Computed values

PET-OMAD-S+D3(BJ) (machine-learned potential) gives Cd2 Hg1 Se3 Te3 Zn3 (P31m, No. 157) a Hill shear modulus of 14.67 GPa, a Young's modulus (Voigt–Reuss–Hill average) of 40.21 GPa, a largest normal-mode wavenumber at the simulation cell's Brillouin-zone center of 204.6 cm^-1, a mixing enthalpy with respect to P3m1 HgZnSeTe and P3m1 CdZnSeTe of 0.173 meV/atom, a ν_VRH of 0.370 and a longitudinal wave speed cL in a polycrystal of 3.355 km/s. MACE-MPA-0 (machine-learned potential) gives Nb1 O8 Ta1 Ti2 (Immm, No. 71) a Hill shear modulus of 78.01 GPa, a Young's modulus (Voigt–Reuss–Hill average) of 206.6 GPa, a largest normal-mode wavenumber at the simulation cell's Brillouin-zone center of 609.0 cm^-1, a mixing enthalpy with respect to Cmmm TiTaO4 and Cmmm TiNbO4 of -3.737 meV/atom, a ν_VRH of 0.324 and a longitudinal wave speed cL in a polycrystal of 7.071 km/s. GGA-PBEsol predicts that NbW3 (P4/mmm) has a Hill shear modulus of 128.2 GPa, a Young's modulus (Voigt–Reuss–Hill average) of 334.9 GPa, a ν_VRH of 0.306, a longitudinal wave speed cL in a polycrystal of 5.246 km/s, a S-wave velocity of the polycrystalline material of 2.774 km/s and a θD from the mean sound velocity of 365.9 K. MACE-MPA-0 (machine-learned potential) gives La8 O4 S7 Se1 (P1, No. 1) a Hill shear modulus of 31.16 GPa, a Young's modulus (Voigt–Reuss–Hill average) of 81.68 GPa, a largest normal-mode wavenumber at the simulation cell's Brillouin-zone center of 394.0 cm^-1, a mixing enthalpy with respect to P21/c La2OSe2 and P21/c La2OS2 of 2.555 meV/atom, a ν_VRH of 0.311 and a longitudinal wave speed cL in a polycrystal of 4.608 km/s.